Calculated properties

HSE06 predicts that oxygen incorporated on the antimony sublattice (O$_{Sb}$) in Al$_4$Sb$_3$As in P$\bar{4}$3m, cubic (atomically ordered alloy) (remark: this method missed its lab check) has a highest stable charge state of 1 e and a lowest thermodynamically stable charge state of -1 e.

r2SCAN ΔSCF on r2SCAN+rVV10 geometries predicts that a Cl atom (in Cl3Ti; bonded to Ti, and to Pt of the surface; one of 2 alike) of the adsorbed product of the step TiCl4 → TiCl3* + Cl* on adsorbate-free Pt (111) facet (θ = 0.94 nm⁻²) (remark: its lab check passed, but had no case like this; the program warned about the relaxation's electronic state; the product may have lower forms) has an E$_B$(Cl 2p3/2) (E$_F$ = 0, calibrated to one experimental line) of 198.16 eV.

HSE06 on r2SCAN geometries predicts that a Ga atom (bonded to 5 O; 3.98 Å from the defect) at interstitial H (charge -1; as H on metal; nearest metals Ga at 1.5 Å, Ga at 2.6 Å, Ga at 2.6 Å, Ga at 2.7 Å and Ga at 3.4 Å) in amorphous Ga$_2$O$_3$ (remark: such values missed their lab check; a learned potential made the glass; usually not the lowest form at this charge) has a C_Q(⁷¹Ga) of -19.9 MHz.

RPBE-D3//r2SCAN+rVV10 gives Ta(NMe2)5 adsorbed on a free monolayer of WS2 (coverage 0.72 per nm², intact) (remark: not checked against measurements) an E$_{slab}$+ads − E$_{slab}$ − E$_{ads}$,free of -0.92 eV.

r2SCAN+rVV10 gives the band of the O-H stretch of weakly hydrogen-bonded OH bonded to In and Zn (one mode per cell) at the reacting site after the step O-H* + O-SiH2(NHtBu)* → (O)2SiH2* + tBuNH2 (earlier: SiH2(NHtBu)2 binds at O-H and loses NHtBu as tBuNH2) on amorphous InGaZnO$_4$ with a surface OH density of 6.9 nm⁻² (A$_{cell}$ = 1.2 nm²) (remark: such values missed their lab check in r2SCAN+rVV10; one small patch, and a learned potential made the glass; the product may have lower forms; rough for a hydrogen-bonded group) an anharmonic frequency (Morse estimate) of 3525 cm^-1.

DD-PBE0 on HSE06 geometries gives a complex of zirconium incorporated on the hafnium sublattice and aluminum incorporated on the hafnium sublattice (Zr$_{Hf}$–Al$_{Hf}$) in m-HfO$_2$ (charge 0, spin 1/2, about C1 symmetry, nucleus: Zr with 7 O at 2.05 to 2.42 Å, part of the defect, 4.75 Å from the atom with the most spin) (remark: a lower, rearranged state exists; the isotropic part lacks core polarization) a Zr-91 spin-dipolar hyperfine constant A$_{dip}$ (A∥ = A$_{iso}$ + 2A_dip) of -0.09 MHz.

HSE06 gives interstitial Si near the interface of Si4O5N2 on Si(001) (1.6 Å into the Si from interface 1, bonded to 1 N + 1 O + 1 Si at charge +2, bonded to 2 Si at charge -1) (remark: one site in one model; one charge is only metastable; the defect moves or rebonds away from this site; its depth differs with its charge; this method missed its lab check; includes rebonding) a mass-weighted distortion ΔQ (+2/0) of 21.7 amu^½ Å.

PBEsol on r2SCAN geometries predicts that Ag on W's site in amorphous Ni55W45 (mean over sites) (remark: not checked against measurements; a learned potential made the glass; only 1 site gave a value) has a substitutional formation energy referenced to bulk Ag and bulk W of 1.37 eV.

RPBE on rescaled r2SCAN geometries predicts that a free-standing 1 nm diameter [111] nanowire of ScAl in Pm-3m (24 atoms per repeat, as Al12Sc12) (remark: partly reconstructed from the ideal cut) has a max. site magnetic moment of 0.36 μ_B, a lowest site magnetic moment (largest moment taken as positive) of -0.02 μ_B and a Σμ_i over all atoms in the 24-atom cell of 1.97 μ_B.

HISS predicts that near-interface O interstitial in SiO$_2$/Si(111) (depth 5.6 Å in amorphous SiO$_2$ measured from interface 2, 2 Si bonds in the 0 charge state, 2 Si bonds in the -2 charge state, E$_F$ at VBM(Si), chemical potential from isolated O$_2$) (remark: one site in one model; the defect moves or rebonds away from this site; its depth differs with its charge; not checked against measurements) has a formation energy for a defect charge of -2 of 1.99 eV.

PBE0-D3(BJ)//ωB97X-D3(BJ) gives the gas-phase dissociative electron attachment e⁻ + NbF4(OtBu) → NbF3(OtBu)⁻ + F (remark: not checked against measurements) a thermodynamic threshold energy at 0 K of 4.33 eV.

ωB97X-D3(BJ) predicts that the pre-reaction adduct of MoOCl$_4$ and CH$_3$C(O)OH on the gas-phase protolysis path yielding MoO(CH$_3$C(O)O)Cl$_3$ + HCl (2S+1 = 1) has an entropy relative to the separated reactants at 298 K and 1 bar of -158.9 J/(mol K) and a Σq_Hirshfeld (atoms of reactant 1) of -0.11 e.

HSE06 gives Hf$_{0.25}$Zr$_{0.75}$O$_2$:Si (Pca2₁, Si on 3.12% of cation sites) (zero stress, single Zr$_{24}$Hf$_7$SiO$_{64}$ SQS, single domain, axis 1 ∥ long axis, axis 3 ∥ P (fluorite reference)) (remark: not checked against measurements) a piezoelectric modulus d$_{33}$ of -2.2 pm/V, a piezoelectric modulus d$_{31}$ of -6.4 pm/V, a piezoelectric modulus d$_{32}$ of -1.9 pm/V, a piezoelectric modulus d$_{15}$ of -8.1 pm/V, a piezoelectric modulus d$_{24}$ of 8.9 pm/V and an effective piezoelectric coefficient d33,f of a clamped film along c of -4.13 pm/V.

r2SCAN ΔSCF on r2SCAN+rVV10 geometries gives an F atom (bonded to In of the surface) of reacted NF3 (split into N (on In and P), 2 × F (on P) and F (on In)) on clean InP(110) (θ = 0.68 nm⁻²) (remark: its lab check passed, but had no case like this; other products may be lower) a F 1s BE (vs. E$_{vac}$ of the adsorbate-free surface, one-point calibration to experiment) of 687.69 eV.

HSE06 + one-dimensional multiphonon theory gives carbon incorporated on the oxygen sublattice (C$_{O}$) in corundum (Al$_2$O$_3$) (spin state with total moment 1 μB for defect charge +1 and 2 μB for defect charge 0) (remark: one charge is never the lowest (negative U); a lower electronic state was found; the carrier changes its orbital on the way; one vibration describes it poorly; from an extrapolated curve; such values missed their lab check badly, and real capture can be far faster) a direct NMP electron capture cross section, 300 K, charge state +1 of 3.2e-14 cm², a direct NMP electron capture cross section, 150 K, charge state +1 of 6.7e-14 cm², a direct NMP electron capture cross section, 450 K, charge state +1 of 2e-14 cm², a direct multiphonon rate coefficient for electron capture at T = 300 K into the defect with initial charge q = +1 of 6.1e-07 cm³/s and an E$_σ$ for electron capture near 300 K, initial charge state q = +1 of -0.03 eV.

r2SCAN+rVV10 predicts that Be/Ti co-substituted wurtzite AlN with cation-site fractions of 4.17% Be and 4.17% Ti (fully relaxed Al$_{44}$Be$_2$Ti$_2$N$_{48}$ supercell, one special quasi-random structure) has an effective coordination number around N of 4.0 and a mean bond length at N sites of 1.887 Å.

r2SCAN+rVV10 gives a gain peak (mostly the antisymmetric Si-O stretch of O bonded to two Si) in the infrared difference spectrum (after less before, reacting groups only, field normal to the surface, 20 cm-1 line width) of the step O-H* + SiMe3(OMe) → O-SiMe2(OMe)* + CH4 on amorphous SiO$_2$ with a surface OH density of 4.1 nm⁻² (A$_{cell}$ = 1.5 nm²) (remark: such values missed their lab check in r2SCAN+rVV10; one small patch, and a learned potential made the glass; the product may have lower forms) a harmonic vibrational frequency of 1122 cm^-1.

r2SCAN+rVV10//rev-vdW-DF2 gives HCl adsorbed on Al-terminated Ni2Al3(10-11) (remark: the same calculation in rev-vdW-DF2 missed its lab check on binding energies; some starts fell apart, so it may be short-lived) a Gibbs adsorption energy within the harmonic approximation at 200 °C and 10 Pa of 0.65 eV, a Gibbs adsorption energy within the harmonic approximation at 300 °C and 10 Pa of 0.84 eV and a Gibbs adsorption energy within the harmonic approximation at 400 °C and 10 Pa of 1.03 eV.

PBE0-D3(BJ)/SMD//B3LYP-D4 predicts that the aqueous reaction SiF$_3$-N(SiH$_3$)$_2$ + OH⁻ (Si–N scission, SiN_x cluster model) (associative path, 1 extra explicit water, 1 M etchant) (remark: this method missed its lab check; with so few waters the separated reactants lie too high, so the etchant seems too reactive) has a Gibbs free energy of the reactant complex relative to the separated reactants at 25 °C of 29.7 kJ/mol, a Gibbs energy of the addition intermediate at 25 °C measured from the isolated reactants of -102.1 kJ/mol, a ΔG(TS2, Si–N cleavage + 2 H transfers) vs. separated reactants at 25 °C of -15.9 kJ/mol and a Gibbs free energy change from the separated reactants to the product complex at 25 °C of -117.5 kJ/mol.

r2SCAN+rVV10//rev-vdW-DF2 gives HCOOH* → COOH* + H* on Ru(0001) with 1.9 nm⁻² of preadsorbed 1,3-cyclohexadiene (1.59 nm² cell, chd: 1,3-cyclohexadiene) (remark: the same calculation in rev-vdW-DF2 missed its lab check on clean surfaces' barriers; the clean surface's cell may differ in width) a transition-state energy relative to that on the clean surface, both referenced to the gas phase of 0.26 eV.

r2SCAN predicts that an In atom (bonded to 5 O; 3.58 Å from the defect) at an O vacancy holding two H (charge +2; as one H on metal and a hydroxyl; the missing O was bonded to 3 Ga; nearest metals Ga at 1.9 Å, Ga at 2.0 Å, Ga at 2.4 Å, In at 3.3 Å and Ga at 3.3 Å) in In-Ga-O in the amorphous phase (In:Ga at. ratio 1:1) (remark: not checked against measurements; a learned potential made the glass; without the cell's charged background, about 0.2 eV higher per unit of positive charge; with the core hole its sign may differ) has an In 1s BE shift (initial state only) vs. mean In BE of the defect-free film of -0.05 eV and a ΔE$_B$(In 1s, initial state) with respect to the same site in the defect-free cell of 0.05 eV.

LAK on r2SCAN geometries gives a hydroxyl's H at interstitial H (charge +1) in amorphous In-Ga-Zn oxide (In:Ga:Zn = 3:1:1) (remark: such values missed their lab check, which had only other elements; a learned potential made the glass; some sites aren't minima in HSE06; some sites include a lasting rearrangement of the glass) an avg. absolute ²H QCC (C_Q, 32 sites) of 0.242 MHz, a smallest ²H NMR quadrupolar coupling magnitude C_Q in a set of 32 sites of 0.135 MHz, a magnitude of the ²H NQCC C_Q, highest of 32 sites of 0.303 MHz, a 1σ dispersion in the magnitude of C_Q (e²qQ/h) for ²H over 32 sites of 0.041 MHz, a site-averaged ²H NMR quadrupolar coupling magnitude C_Q (5 sites whose oxygen is bonded to 2 indium and 1 zinc neighbours) of 0.261 MHz and a size of the quadrupole coupling C_Q of ²H, mean over the 13 sites where its O is bonded to 3 In of 0.238 MHz.

r2SCAN predicts that InGaZnO$_4$ (R3m) with [Nb_In] = 7.7×10²⁰ cm⁻³ (6.25% of all In sites) (fixed cell of the undoped crystal (r2SCAN), separate Ga and Zn layers, periodic neutral dopants, 3m site) (remark: not checked against measurements; another form is close in energy, and other methods may prefer it) has a mean Δa/a$_0$ (free cell) of 0.086 %, a stress-free strain along c of 0.088 %, a relative linear expansion perpendicular to c expected on cell optimization of 0.085 %, a dopant-induced linear strain normalized to dopant density of 1.12 Å³ and a calculated energy gap change attributable purely to doping-induced lattice strain of -0.010 eV.

r2SCAN gives AlAs in F$\bar{4}$3m, cubic (tensile axis [111], superimposed isotropic tension held at 2 GPa, remaining stresses relaxed, with the hydrostatically expanded crystal as the stress and strain reference) an ε$_{trans}$ (⊥ load, ⊥ [1$\bar{1}$0]) at ε$_{axial}$ = +1% of -0.2 %, an ε$_{trans}$ (⊥ load, ⊥ [1$\bar{1}$0]) at ε$_{axial}$ = +2.5% of -0.4 %, an ε$_{trans}$ (⊥ load, ⊥ [1$\bar{1}$0]) at ε$_{axial}$ = +5% of -0.7 %, an ε$_{trans}$ (⊥ load, ⊥ [1$\bar{1}$0]) at ε$_{axial}$ = +7.5% of -1.0 %, an ε$_{trans}$ (⊥ load, ⊥ [1$\bar{1}$0]) at ε$_{axial}$ = +10% of -1.2 % and an ε$_{trans}$ (⊥ load, ⊥ [1$\bar{1}$0]) at ε$_{axial}$ = +12.5% of -1.3 %.

r2SCAN gives gold incorporated on the germanium sublattice (Au$_{Ge}$) in rutile GeO$_2$ in P4$_2$/mnm, tetragonal (most stable geometry for each charge state) (remark: the supercell may bias an open shell's anisotropy; not checked against measurements) a dE_f/dε for biaxial strain in the (001) plane, tension positive, q = 0 of -204 meV/% and a strain coefficient of the formation energy for uniaxial stress along [100], tension positive, charge state q = 0 of -54 meV/%.

CCSD(T)//PBE0-D3(BJ) gives the gas-phase reaction RuCl3 + NH3 → RuCl2(NH2) + HCl (remark: not checked against measurements; a ground state's spin is unsure; the program warned about an electronic state) a reaction enthalpy ΔH$_r$ at T = 298 K of 28.0 kJ/mol.

transition-state theory on rev-vdW-DF2//r2SCAN+rVV10 predicts that the reaction GeH4(g) → GeH3* + H* (dissociative adsorption; GeH3 goes to the N atom and H to the Al atom) at two bonded surface atoms (bare Al and bare N) on clean AlN(10-10) (1.23 nm² cell) (remark: r2SCAN+rVV10 missed its lab check on barriers) has a log10 of the reaction rate per free site in s⁻¹ from the gas at 1 Torr and 1100 °C of 3.1, a log10 of the reaction rate per free site in s⁻¹ from the gas at 1 Torr and 1350 °C of 3.1, a log10 of the reaction rate per free site in s⁻¹ from the gas at 1 Torr and 1600 °C of 3.1, a log₁₀ of the first-order rate constant for reaction from the adsorbed state, in s⁻¹, at 1100 °C of 10.7 and a log₁₀ of the first-order rate constant for reaction from the adsorbed state, in s⁻¹, at 1350 °C of 10.9.

HSE06 ΔSCF on r2SCAN+rVV10 geometries predicts that a Hf atom (bonded to 4 N, and to N of the surface) of intact adsorbed Hf(NMe2)4 on F- and NH-terminated amorphous Si$_3$N$_4$ (4.3 and 4.3 per nm², respectively) (θ = 0.86 nm⁻²) (remark: not checked against measurements; one small patch, and a learned potential made the glass; the surface is metastable, as it has a lower form; less sure for a transition metal in a compound) has a Hf 4f7/2 chemical shift ΔE$_B$ relative to Hf with 4 N nearest neighbours in Hf(NMe2)4 vapour of 0.53 eV.

r2SCAN gives an O vacancy near the interface of Al2O3 on Si(001) (5.3 Å into the amorphous Al2O3 from interface 2, the lower (001) face of Si against Al2O3, at a site bonded to 3 Al, Fermi level at the VBM of Si, against O2 molecules) (remark: one site in one model; not checked against measurements) a formation energy for a defect charge of +1 of 6.63 eV and a formation energy for a defect charge of 0 of 6.72 eV.

PBEsol with a finer k-mesh on r2SCAN+rVV10 geometries predicts that a short-circuited stack of SrO-terminated SrRuO$_3$(001) bottom electrode, tetragonal P4mm BaTiO$_3$ (001) film and Au(001) top electrode (17 cation planes, TiO$_2$-terminated, cubic perovskite SrRuO$_3$ and fcc Au electrodes strained to the film, abrupt single-domain model, P down after spontaneous switching from P up) (remark: the same calculation in HSE06 missed its lab check; sensitive to the k-mesh; a band edge is near the Fermi level in r2SCAN+rVV10, so carriers may spill into the film) has a conduction-band offset from the electrode Fermi level (P away from the interface) of 0.19 eV, a φ$_{Bn}$ at the interface where P points from the film into the electrode of 0.03 eV, a p-type Schottky barrier with polarisation pointing away from the interface of 1.64 eV and a p-type Schottky barrier with polarisation pointing towards the interface of 1.79 eV.

HSE06 predicts that La_Si point defect close to the interface of amorphous La$_2$O$_3$ on amorphous SiO$_2$ (interface 1, depth 2.7 Å into a-SiO$_2$, 4 oxygen neighbors) (remark: one site in one model) has a net spin moment of the cell at charge -1 of 0.00 μ_B, a d$_{min}$ of the La atom (bond to O, q = -1) of 2.102 Å and a Q(La) from IAO analysis, charge state -1 of 1.20 e.

LAK on r2SCAN geometries gives an O atom (bonded to 1 In and 2 Ga; 2.75 Å from the defect) at an O vacancy holding one H (charge -1; as H on metal; the missing O was bonded to 2 In and 2 Ga; nearest metals Ga at 1.7 Å, Ga at 1.9 Å, In at 2.9 Å, In at 3.4 Å and In at 3.4 Å) in amorphous In-Ga-Zn oxide (In:Ga:Zn = 3:2:1) (remark: such values missed their lab check; a learned potential made the glass; it may ionize in a larger cell; metals trap two of the electrons, and in HSE06 such forms are almost never as stable as charge +1; includes a lasting rearrangement of the glass) a ¹⁷O quadrupolar coupling constant C_Q of 4.05 MHz.